Computed values

compound & symmetry & functional & remark & excess enthalpy over a mechanical mixture of Fm-3m Sr6TiO8 and Fm-3m Ba6TiO8 [meV atom⁻¹] \\
\hline
Ba2Sr4TiO8 & I4/mmm & rigid-ion Morse (force field) & doubtful: the cell and its end members may not have kept one structure & 27.40 \\